| Formula | Case | Method | Remark | Result |
|---|---|---|---|---|
| cluster of 3 Nb atoms on the bare TiN(100) surface | putative global minimum, unreacted with the surface | r2SCAN+rVV10 | this method missed its lab check | per-atom dissociation energy of the supported cluster into isolated adatoms 1.47 eV; energy required to detach a single atom from the cluster onto the bare surface as an isolated adatom 1.88 eV; formation energy per metal atom (reference: bulk metal) 2.05 eV; mean adsorption energy per atom relative to free atoms (positive = exothermic) 4.71 eV |
| Ir_3 cluster on Si(100)-(2×1) with H on both dimer atoms, one apiece | energetically lowest form found, including reactive binding to the surface | rev-vdW-DF2 | the same calculation in r2SCAN+rVV10 missed its lab check; may include a change of the surface itself; it reacts with the surface, and a lower structure may well be missing | per-atom dissociation energy of the supported cluster into isolated adatoms 0.75 eV; formation energy per metal atom (reference: bulk metal) 1.09 eV; mean adsorption energy per atom relative to free atoms (positive = exothermic) 6.62 eV |
| Mo_6 cluster on α-cristobalite SiO$_{2}$(101) (4.9 NH$_{2}$/nm²) | putative global minimum, unreacted with the surface | DFT-PBEsol | the same calculation in r2SCAN+rVV10 missed its lab check; may include a change of the surface itself; rests on an intact structure that is metastable against reacting with the surface; the surface is metastable, as it has a lower form | per-atom dissociation energy of the supported cluster into isolated adatoms 3.84 eV; energy required to detach a single atom from the cluster onto the bare surface as an isolated adatom 5.27 eV; formation energy per metal atom (reference: bulk metal) 2.87 eV; mean adsorption energy per atom relative to free atoms (positive = exothermic) 4.25 eV; energy cost of dividing into two surface-bound clusters with 4 and 2 atoms 4.47 eV; energy cost of dividing into two surface-bound clusters with 3 and 3 atoms 6.14 eV |